DFT results

We ran MACE-MPA-0 (machine-learned potential) on Fe$_{2}$Pt$_{3}$PdNi$_{2}$ (Pmm2, #25) (-1.6% strain applied along the [001] axis) and found that its volume is 13.7 A^3/atom.
We ran PBEsol on rock-salt LaAs (Fm$\bar{3}$m, #225) and found that its formation energy per atom is -1.56 eV atom⁻¹. In the lab, LaAs (Fm-3m) shows a formation enthalpy of -73 kcal/mol (NaCl structure).
When EuAlF$_{4}$Cl (Pmmn, #59) is calculated with PBE+U, the net spin moment is 1.00 μB/atom.
When B1 MgO (under biaxial strain of +2.4% in the (001) plane) is calculated with PBEsol, the electron effective mass is 0.33 m₀.
When Ti3MoN2 (C222) is calculated with r²SCAN, the DOS within ~0.4 eV of E$_{F}$ is 0.644 states/eV per atom.
When ordered Ga$_{0.5}$Al$_{0.5}$As (F$\bar{4}$3m, #216) is calculated with AM05 (remark: doubtful: it includes the strain energy of another functional's geometry), the energy relative to the R3m ordering is 0.006 meV per atom.
We ran PBEsol on LuMn$_{4}$Al$_{8}$ (I4/mmm, #139) and found that its DOS within ~0.4 eV of E$_{F}$ is 0.667 states/eV per atom.
When Mg$_{2}$ScNbO$_{6}$ (Pmm2, #25) is calculated with PBEsol, the volume is 13.5 A^3/atom.